Computed values

* Mg2AlNbO6 [R3]: GGA-PBEsol direction-averaged hole mass m$_{h}$ (harmonic mean) 1.631 m_e
* trigonal Hf$_{2}$Ti$_{2}$C [P-3m1, trigonal], on the lattice of Hf2Ti2O: r²SCAN D(E) averaged from about 0.2 eV below to about 0.2 eV above E$_{F}$ 0.619 states/eV per atom
* trigonal BaLa$_{3}$Al$_{8}$ [P3m1, trigonal]: PET-MAD-S 1.6 (machine-learned potential) incompressibility 50 GPa
* Pb2CdSnTe4 [P4mm], -2.4% biaxial strain in the (110) plane: r²SCAN strain perpendicular to the (110) plane 0.515 %
* tetragonal germanium ditelluride [I-42d, tetragonal]: optB88-vdW volume per atom 34 A^3/atom
* tetragonal TaAgPtZn [I-4m2, tetragonal]: PET-OMat-S (machine-learned potential) incompressibility 169 GPa
* BaSrZnAl [R3m]: r2SCAN+D3(BJ) (remark: doubtful: it includes the strain energy of another functional's geometry) E$_{form}$ -0.2 eV atom⁻¹
* orthorhombic PbSi$_{5}$ [Imm2, orthorhombic]: HSE (remark: doubtful: it includes the strain energy of another functional's geometry) E$_{form}$ 0.2 eV atom⁻¹
* LiSr2AgP2 [P-6m2]: r2SCAN+D4 CBM effective mass 0.41 m_e
* monoclinic Ti$_{2}$MoGeSi$_{5}$ [C2, monoclinic]: PET-MAD-S 1.6 (machine-learned potential) incompressibility 152 GPa
* orthorhombic Mn$_{2}$RhB$_{2}$ [Cmmm, orthorhombic]: r2SCAN-L net magnetization 1.2 μB/atom
* orthorhombic SnGeSSe [Pmmn, orthorhombic]: BEEF-vdW (remark: doubtful: it relaxed to a cell whose proportions differ from the given one's by over 8%) theoretical energy band gap 0.5 eV
* hexagonal Ca$_{2}$Zn$_{2}$SiGe [P-6m2, hexagonal]: SG4 E$_{form}$ -0.5 eV atom⁻¹
* monoclinic TiAl$_{5}$ [C2/m, monoclinic]: GGA-PBEsol D(E) averaged from about 0.2 eV below to about 0.2 eV above E$_{F}$ 0.686 states/eV per atom, orientation-averaged ρλ product 10.06 10⁻¹⁶ Ω m²
* NbVRuC [P-3m1]: GGA-PBEsol room-temperature resistivity 43 uOhm cm
* Ti2NbIn [P4/mmm]: r2SCAN+D3(BJ)-ATM D(E) averaged from about 0.2 eV below to about 0.2 eV above E$_{F}$ 0.946 states/eV per atom, average band velocity magnitude at E$_{F}$ 3.369 10⁵ m/s